At the r2SCAN meta-GGA level, the (100) face of spurrite Ca5Si2O8(CO3) (terminated by O over C, from the bulk band edges) shows an electron affinity (EA) of 1.32 eV.